DFT results

At the harmonic transition-state theory on r2SCAN+rVV10//rev-vdW-DF2 level, the reaction CH3CCHC(CH3)O* → CH3C(O)CHCCH2* + H* on Al/Cu-terminated η2-CuAl(001) (axes b < c < a) (remark: the same calculation in rev-vdW-DF2 missed its lab check on barriers) shows a log10 of the forward rate constant in s⁻¹ (200 °C) of 6.2, a log10 of the forward rate constant in s⁻¹ (300 °C) of 7.4, a log10 of the forward rate constant in s⁻¹ (400 °C) of 8.2 and a log10 of the backward rate constant in s⁻¹ (300 °C, per site at unit coverages) of 7.4.
According to harmonic transition-state theory on rev-vdW-DF2, the dissociation of adsorbed SiHCl3 into adsorbed SiHCl2 and adsorbed Cl on the Si-terminated (011) surface of IrSi (b < a < c setting) precovered with 7.6 Si per nm² (lateral cell area: 1.57 nm²) (remark: this method missed its lab check on clean surfaces' barriers; the saddle is mainly another motion than the bond's breaking) has a log10 of the forward rate constant in s⁻¹ (200 °C) of 8.3, a log10 of the forward rate constant in s⁻¹ (300 °C) of 8.9, a log10 of the forward rate constant in s⁻¹ (400 °C) of 9.4 and a log10 of the reaction probability per collision from the gas (300 °C) of -3.3.
At the harmonic transition-state theory on RPBE//rev-vdW-DF2 level, the elementary step Rh(CH2CHCH2)(CO)2* → Rh(CO)2* + CH2CHCH2* on Rh(211) at an H precoverage of 11.2 nm⁻² (lateral cell area: 1.07 nm²) (remark: may be too fast, as any rise to the separated fragments isn't counted) shows a log10 of the forward rate constant in s⁻¹ (200 °C) of 10.9, a log10 of the forward rate constant in s⁻¹ (300 °C) of 11.4, a log10 of the forward rate constant in s⁻¹ (400 °C) of 11.7 and a log10 of the reaction probability per collision from the gas (300 °C, if the layer doesn't block it) of 0.0.
At the harmonic transition-state theory on RPBE//rev-vdW-DF2 level, the elementary step CH4* → CH3* + H* on IrAl(110) (Al/Ir termination) precovered with 7.8 CH3 nm⁻² (lateral cell area: 1.02 nm²) (remark: the barrier may be too high, as the path starts above the reactants' lowest state) shows a log10 of the forward rate constant in s⁻¹ (200 °C) of -17.9, a log10 of the forward rate constant in s⁻¹ (300 °C) of -13.2, a log10 of the forward rate constant in s⁻¹ (400 °C) of -9.8, a log10 of the backward rate constant in s⁻¹ (300 °C, per site at unit coverages) of 8.7 and a log10 of the reaction probability per collision from the gas (300 °C, if the layer doesn't block it) of -26.1.
According to harmonic transition-state theory on optB88-vdW//rev-vdW-DF2, the reaction CHCCH* → CHC* + CH* on Ni/Si-terminated NiSi(111) precovered with 13.0 O per nm² (lateral cell area: 1.16 nm²) (remark: the same calculation in rev-vdW-DF2 missed its lab check on clean surfaces' barriers; the surface itself rearranges; the layer rearranges into a lower form than its reference; the layer has a lower arrangement that the search missed; the barrier may be too high, as the path starts above the reactants' lowest state; counts from the reactant's rearranged layer; the top may be too high, as its layer is in a higher form than the reactant's; may include a further rebuilding of the surface) has a log10 of the forward rate constant in s⁻¹ (200 °C) of -12.1, a log10 of the forward rate constant in s⁻¹ (300 °C) of -7.7 and a log10 of the forward rate constant in s⁻¹ (400 °C) of -4.5.
According to harmonic transition-state theory on RPBE//rev-vdW-DF2, the surface reaction MoO2I2_ads → MoOI2_ads + O_ads on Mo(321) with 12.6 × 10¹⁴ cm⁻² of preadsorbed NH (lateral cell area: 1.11 nm²) (remark: it may split as it lands; the barrier may be too high, as the path starts above the reactants' lowest state; the layer rearranges into a higher form than its reference, and a lower one may exist; may be too fast, as any rise to the separated fragments isn't counted) has a log10 of the forward rate constant in s⁻¹ (200 °C) of -1.8, a log10 of the forward rate constant in s⁻¹ (300 °C) of 0.6 and a log10 of the forward rate constant in s⁻¹ (400 °C) of 2.3.
At the harmonic transition-state theory on optB88-vdW//rev-vdW-DF2 level, the reaction HCOOH* → COOH* + H* on Ru(0001) precovered with 1.3 dmpd per nm² (1.59 nm² cell, dmpd: 2,4-dimethylpentadienyl) (remark: the same calculation in rev-vdW-DF2 missed its lab check on clean surfaces' barriers; the saddle has no imaginary mode on a rigid slab) shows a log10 of the forward rate constant in s⁻¹ (200 °C) of 9.0, a log10 of the forward rate constant in s⁻¹ (300 °C) of 9.6, a log10 of the forward rate constant in s⁻¹ (400 °C) of 10.0 and a log10 of the backward rate constant in s⁻¹ (300 °C, per site at unit coverages) of 3.7.
At the harmonic transition-state theory on rev-vdW-DF2 level, SiH3CH3* → CH3* + SiH3* on CO-precovered (3.4 nm⁻²) Co/Si-terminated CoSi(100) (lateral cell area: 1.17 nm²) (remark: this method missed its lab check on clean surfaces' barriers) shows a log10 of the forward rate constant in s⁻¹ (200 °C) of 1.8, a log10 of the forward rate constant in s⁻¹ (300 °C) of 3.7, a log10 of the forward rate constant in s⁻¹ (400 °C) of 5.1, a log10 of the backward rate constant in s⁻¹ (300 °C, per site at unit coverages) of 2.5 and a log10 of the reaction probability per collision from the gas (300 °C, if the layer doesn't block it) of -1.0.
According to harmonic transition-state theory on rev-vdW-DF2, the reaction Si3H8* → SiH3SiH2SiH2* + H* on Si-terminated PtSi(011) (axes b < a < c) precovered with 3.8 CH2CHCH2 per nm² (1.58 nm² cell) (remark: this method missed its lab check on clean surfaces' barriers; the saddle has no imaginary mode on a rigid slab) has a log10 of the forward rate constant in s⁻¹ (200 °C) of 3.6, a log10 of the forward rate constant in s⁻¹ (300 °C) of 4.9, a log10 of the forward rate constant in s⁻¹ (400 °C) of 5.7, a log10 of the backward rate constant in s⁻¹ (300 °C, per site at unit coverages) of 1.6 and a log10 of the reaction probability per collision from the gas (300 °C, if the layer doesn't block it) of -7.9.
At the harmonic transition-state theory on RPBE//rev-vdW-DF2 level, SiHOCH(CH3)2* → SiOCH(CH3)2* + H* on the Si/Ti-terminated C54-TiSi2(131) surface (lattice parameters a < b < c) shows a log10 of the forward rate constant in s⁻¹ (200 °C) of 7.2, a log10 of the forward rate constant in s⁻¹ (300 °C) of 8.2, a log10 of the forward rate constant in s⁻¹ (400 °C) of 9.0 and a log10 of the backward rate constant in s⁻¹ (300 °C, per site at unit coverages) of 8.7.
At the harmonic transition-state theory on optB88-vdW//rev-vdW-DF2 level, the elementary step CH2C(O)CHC(CH)O* + * → CHC(O)CHC(CH)O* + H* on Ir(100) (remark: the same calculation in rev-vdW-DF2 missed its lab check on barriers) shows a log10 of the forward rate constant in s⁻¹ (200 °C) of 7.4, a log10 of the forward rate constant in s⁻¹ (300 °C) of 8.4, a log10 of the forward rate constant in s⁻¹ (400 °C) of 9.1 and a log10 of the backward rate constant in s⁻¹ (300 °C, per site at unit coverages) of 6.8.
At the harmonic transition-state theory on r2SCAN+rVV10//rev-vdW-DF2 level, the reaction SiF4* → SiF3* + F* on Si-terminated MnP-type RhSi(011) (axes b < a < c) precovered with 15.2 Si per nm² (1.58 nm² cell) (remark: the same calculation in rev-vdW-DF2 missed its lab check on clean surfaces' barriers) shows a log10 of the forward rate constant in s⁻¹ (200 °C) of 3.1, a log10 of the forward rate constant in s⁻¹ (300 °C) of 4.7, a log10 of the forward rate constant in s⁻¹ (400 °C) of 5.7, a log10 of the backward rate constant in s⁻¹ (300 °C, per site at unit coverages) of -1.5 and a log10 of the reaction probability per collision from the gas (300 °C) of -7.9.
According to harmonic transition-state theory on RPBE//rev-vdW-DF2, the reaction Co(CO)3(NO)* → Co(CO)2(NO)* + CO* on Al/Co-terminated CoAl(110) precovered with 14.3 Al per nm² (0.91 nm² cell) (remark: the surface itself rearranges; the layer rearranges into a lower form than its reference; an adsorbed state may be short-lived; only an estimate, as no saddle converged; may be too fast, as any rise to the separated fragments isn't counted) has a log10 of the forward rate constant in s⁻¹ (200 °C) of 9.0, a log10 of the forward rate constant in s⁻¹ (300 °C) of 9.7 and a log10 of the forward rate constant in s⁻¹ (400 °C) of 10.2.
At the harmonic transition-state theory on RPBE//rev-vdW-DF2 level, Si(CH3)3* → Si(CH3)2* + CH3* on Co(0001) shows a log10 of the forward rate constant in s⁻¹ (200 °C) of 5.8, a log10 of the forward rate constant in s⁻¹ (300 °C) of 6.9, a log10 of the forward rate constant in s⁻¹ (400 °C) of 7.6 and a log10 of the backward rate constant in s⁻¹ (300 °C, per site at unit coverages) of 7.4.
According to harmonic transition-state theory on rev-vdW-DF2, the reaction Zr(MeCp)(CH3)* → Zr(MeCp)* + CH3* on Si-terminated ZrSi2(021) (axes c < a < b) (remark: this method missed its lab check on barriers) has a log10 of the forward rate constant in s⁻¹ (200 °C) of 10.8, a log10 of the forward rate constant in s⁻¹ (300 °C) of 11.2, a log10 of the forward rate constant in s⁻¹ (400 °C) of 11.5 and a log10 of the backward rate constant in s⁻¹ (300 °C, per site at unit coverages) of 1.1.
At the harmonic transition-state theory on optB88-vdW//rev-vdW-DF2 level, the bond-breaking step that turns adsorbed CH3C(CH2)CH3 into adsorbed CH3C(CH2)CH2 plus hydrogen adatom on Hf/N-terminated HfN(100) (remark: the same calculation in rev-vdW-DF2 missed its lab check on barriers) shows a log10 of the forward rate constant in s⁻¹ (200 °C) of 4.1, a log10 of the forward rate constant in s⁻¹ (300 °C) of 5.6, a log10 of the forward rate constant in s⁻¹ (400 °C) of 6.6, a log10 of the backward rate constant in s⁻¹ (300 °C, per site at unit coverages) of -1.5 and a log10 of the reaction probability per collision from the gas (300 °C) of -1.6.